Computed values

RPBE//r2SCAN+rVV10 predicts that the reaction O(surface) + 1/2 S2(g) → S(surface) + 1/2 O2(g) on originally bare a-HfO2 slab with 5.0 S atoms/nm² substituted on O sites (A = 1.20 nm² per surface cell) (remark: not checked against measurements; a rebuilt layer, which a real surface needn't reach; one patch of a glass that a learned potential made) has a mean reaction energy (from zero up to this coverage) of 1.82 eV.
optB88-vdW//rev-vdW-DF2 gives the surface reaction HF* → F* + H* on the Si-terminated MnP-type RhSi(011) surface (axes b < a < c) (remark: the same calculation in rev-vdW-DF2 missed its lab check) an activation barrier from the adsorbed reactant of 0.17 eV and an energy of the transition state relative to the gas-phase reactant of -0.16 eV.
DFT (LDA) gives SrHfO3 in the perovskite structure with 1 Mg and 2 La substituting for Hf and Sr, respectively, per 8 f.u. (0 K clamped monodomain response, lowest-energy atomic arrangement found, zero-stress geometry in P1, axes a_pc ≤ b_pc ≤ c_pc) (remark: not checked against measurements) a permittivity between fields of ±1 MV/cm (along a) of 27.5, a polarization induced by 1 MV/cm (along a, in the stiffer sense) of 2.35 μC/cm², an energy density stored at 1 MV/cm (along a, in the stiffer sense) of 1.17 J/cm³, a polarization induced by 1 MV/cm (along a, in the softer sense) of 2.35 μC/cm² and an energy density stored at 1 MV/cm (along a, in the softer sense) of 1.18 J/cm³.
r2SCAN on r2SCAN+rVV10 geometries predicts that an N atom (bonded to 2 C and Ga) of intact adsorbed Ga(NMe2)3 on hydroxylated α-cristobalite SiO2(101) (single silanols, 4.9 OH/nm²) (adsorption density 0.61 nm⁻²) (remark: at best metastable, as a reacted form is lower) has a Bader charge of N (ground state) of -1.28 e, a Bader charge of N (with the core hole, counting its charge) of -1.18 e and an adsorbate's gain of Bader electrons with the core hole (which overstates the charge transfer) of 0.11.
r2SCAN with semicore states predicts that an O atom (bonded to 2 Ga and 1 Zn at 1.87 to 1.97 Å) in reduced-density amorphous InGaZnO4 (ρ = 5.53 g cm⁻³) (quenched structure 3, no defects) (remark: such values missed their lab check; a learned potential made the glass) has a quadrupole coupling C_Q of ¹⁷O of 4.84 MHz.
transition-state theory on r2SCAN+rVV10 gives MoCl5 adsorbed on a full inhibitor layer of C6H6 (bound by C6H6 → C6H5* + ½ H2; 2.7 per nm²) on W (110), bare (slab cell with a surface area of 1.48 nm²) (remark: not checked against measurements; each molecule is taken to wait as the bound ion; it binds more strongly between the inhibitors; the adsorbed precursor is ionized, so this holds only at about one per cell; with estimated vibrations) a Arrhenius activation energy of molecular desorption (400 °C) of 1.69 eV, a log10 of the prefactor of molecular desorption in s⁻¹ (400 °C) of 16.8, a log10 of the rate constant of molecular desorption in s⁻¹ (250 °C) of 0.5, a log10 of the rate constant of molecular desorption in s⁻¹ (400 °C) of 4.2 and a log10 of the rate constant of molecular desorption in s⁻¹ (550 °C) of 6.5.
r2SCAN+rVV10 predicts that the reaction 1/2 H2(g) → H(surface) on 4H-SiC(0001), with one H on each top Si atom, after adsorbing 4.1 H per nm² (A = 0.98 nm² per surface cell) (remark: this method missed its lab check on metals; a rebuilt layer, which a real surface needn't reach; on the hexagonally stacked one of this polytype's two terraces) has a mean reaction energy (from zero up to this coverage) of 0.47 eV and a mean reaction energy (from 2.0 per nm² up to this coverage) of 0.23 eV.
DLPNO-CCSD(T)/CBS//B3LYP-D4 plus ωB97M-V/SMD solvation gives the reaction of SiH3-OH with HF in water that breaks the Si-O bond (3 added explicit waters, c(etchant) = 1 mol/L, along the associative path) (remark: this method missed its lab check) a Gibbs energy of the reactant complex relative to the separated reactants (25 °C) of 18.5 kJ/mol, a Gibbs energy of the first intermediate relative to the separated reactants (adduct, 25 °C) of 65.0 kJ/mol, a Gibbs energy of the second intermediate relative to the separated reactants (adduct, 25 °C) of 9.1 kJ/mol and a Gibbs energy of the product complex relative to the separated reactants (25 °C) of 8.2 kJ/mol.
r2SCAN on r2SCAN+rVV10 geometries gives a C atom (bonded to 3 H and N) of intact adsorbed HNEtMe on bare (100)-oriented silicon surface with asymmetric dimers in a primitive (2×2) pattern (adsorption density 0.85 nm⁻²) a Bader charge of C (ground state) of 0.29 e, a Bader charge of C (with the core hole, counting its charge) of -0.81 e and an adsorbate's gain of Bader electrons with the core hole (which overstates the charge transfer) of 0.21.
r2SCAN+rVV10 gives the perovskite phase of KNbO3 ((001) epilayer, +1% equibiaxial strain, Amm2, pseudocubic axes chosen so that a ≤ b) (remark: this method missed its lab check; the cell is polar, so this may be a frozen ferroelectric's response; r2SCAN+rVV10 missed a lab check of how strain shifts anatase's soft mode) a soft-mode frequency along a of 250 cm-1, a soft-mode frequency along b of 250 cm-1, a soft-mode frequency along c of 71 cm-1, a soft-mode share of the ionic permittivity along a of 0.31, a soft-mode share of the ionic permittivity along b of 0.31 and a soft-mode share of the ionic permittivity along c of 0.98.
RPA@PBEsol//r2SCAN+rVV10 predicts that MeOH adsorbed on hydroxylated α-Al2O3(0001), with 15.3 bridging OH per nm² (0.73 intact molecules per nm²) (remark: not checked against measurements) has an adsorption energy (negative if bound) of -0.54 eV.
r2SCAN+rVV10 predicts that a freestanding Hf0.5Zr0.5O2 membrane with (001) faces and 6 cation layers, derived from the polar oIII polymorph (Pca2_1) ([001] polar axis, layer-by-layer Hf/Zr ordering, HF adsorption on both faces (2 per face per 26 Å²), faces assigned by as-cut polarity) (remark: not checked against measurements; the film left that phase as it relaxed, and what it became depends on the search) has an excess stress per face along the cell's 5.04 Å edge (positive if tensile) of -5.89 N/m, an excess stress per face perpendicular to the cell's 5.04 Å edge (positive if tensile) of -6.49 N/m and a magnitude of the shear excess stress per face along the cell's 5.04 Å edge of 0.00 N/m.
rev-vdW-DF2 gives the reaction Mo(OH)Cl* → MoCl* + OH* on Mo/N-terminated β-Mo2N(001) a Mo-O distance in the transition state (breaking bond) of 3.12 Å, a magnitude of the transition state's imaginary frequency (rigid slab) of 117 cm-1, a net Bader charge on the adsorbate in the transition state of -0.65 e and a zero-point correction to the forward barrier of -0.05 eV.
DFT-PBEsol gives antisite disorder in Al3Lu in Pm-3m (long-range order parameter 0.74, where 1 is ordered and 0 random) a shortest distance from Lu to the nearest Lu of 2.97 Å, a shortest distance from Lu to the nearest Al of 2.82 Å and a shortest distance from Al to the nearest Al of 2.59 Å.
HSE06 on r2SCAN geometries gives an O atom (bonded to 1 In and 2 Ga at 1.84 to 2.21 Å) in amorphous multicomponent oxide with In, Ga and Zn cations in a mole ratio of 2:3:1 (quenched structure 2, no defects) (remark: such values missed their lab check; a learned potential made the glass) a quadrupole coupling C_Q of ¹⁷O of 4.76 MHz.
optB88-vdW//rev-vdW-DF2 gives the reaction Al(CH3)3Cl* + RhCl2* → Al(CH3)2Cl* + Rh(CH3)Cl2* on Rh(111) (remark: the same calculation in rev-vdW-DF2 missed its lab check; a pose with a barely broken bond is lower; only an estimate, as no saddle converged; further bonds break past the saddle) an activation barrier from the separately adsorbed reactants of 0.12 eV.
r2SCAN-D4/SMD//B3LYP-D4 predicts that the aqueous cleavage of the Si-O bond of Si(OSiH3)(CH3)2-OSiH3 (a cluster model of a low-k organosilicate) by HF2⁻ (3 further explicit waters, etchant at 1 mol/L, associative path) (remark: this method missed its lab check) has a Gibbs energy of the reactant complex relative to the separated reactants (25 °C) of 29.3 kJ/mol, a Gibbs energy of the first transition state relative to the separated reactants (Si-F forms, 25 °C) of 75.5 kJ/mol, a Gibbs energy of the intermediate relative to the separated reactants (adduct, 25 °C) of 55.8 kJ/mol, a Gibbs energy of the second transition state relative to the separated reactants (Si-O breaks and H transfer, 25 °C) of 67.1 kJ/mol and a Gibbs energy of the product complex relative to the separated reactants (25 °C) of 28.9 kJ/mol.
ωB97M-V//ωB97X-D3(BJ) gives the gas-phase EI fragmentation pathway HfCl3Br + e⁻ → HfCl2Br + Cl⁺ + 2e⁻ (remark: not checked against measurements) a thermochemical threshold energy at 0 K of 18.21 eV.
DFT-r2SCAN predicts that a Zn atom (bonded to 4 O; 2.70 Å from the defect) at an O vacancy holding one H (charge +1; as H on metal; the missing O was bonded to 1 Ga and 3 Zn; nearest metals Ga at 1.7 Å, Zn at 2.1 Å, Zn at 2.4 Å, Zn at 2.8 Å and Zn at 3.3 Å) in amorphous multicomponent oxide with In, Ga and Zn cations in a mole ratio of 1:3:6 (remark: not checked against measurements; a learned potential made the glass; without the cell's charged background, about 0.2 eV higher per unit of positive charge; with the core hole its sign may differ) has an initial-state Zn 1s binding-energy shift (relative to its element's mean in the defect-free film) of 0.05 eV and an initial-state Zn 1s binding-energy shift (relative to the same atom without the defect) of 0.32 eV.
ωB97X-D3(BJ) predicts that gaseous In(dmp) (name: (3-dimethylaminopropyl)indium) has a zero-point energy of 4.556 eV.
r2SCAN-D4//PBE0-D3(BJ) predicts that the gas-phase reaction Mg(OtBu)2 → Mg(OtBu) + OtBu (remark: not checked against measurements) has a bond dissociation enthalpy at 298 K of 371.2 kJ/mol.
HSE06 (relaxed in HSE06) gives N-doped amorphous In-Zn-O (one N_O, In:Zn = 1:3) (O site originally coordinated by three Zn at 1.95, 1.99 and 2.04 Å and one In at 2.08 Å) (remark: a learned potential made the glass; not checked against measurements, and a related check on crystals missed; one site in one model; may include the glass's own relaxation) an effective correlation energy U of -0.38 eV.
rev-vdW-DF2 gives an ordered monolayer of the carboxylic acid C9H18O2 (R-COOH → RCOO* + ½ H2, R = octyl) on bare Cu(111) (4.55 molecules per nm², 1 per cell) (remark: this kind of calculation missed its lab check; such tilts were far too large) a tilt of the tails from the surface normal of 36 degrees.
r2SCAN+rVV10 predicts that gadolinium- and silicon-doped Pca2_1 HfO2 with the two dopants on 12.5% and 6.25% of the cation sites respectively and 3.12% of the O sites vacant for charge compensation (unstressed, disorder represented by a single Hf26Gd4Si2O62 quasirandom cell) (remark: the polar phase is strongly distorted; functionals disagree widely) has a mean static permittivity (at fixed strain) of 34.7, a static permittivity along the long axis a (at fixed strain) of 19.0, a static permittivity along b (at fixed strain) of 33.7 and a static permittivity along the polar axis c (at fixed strain) of 51.3.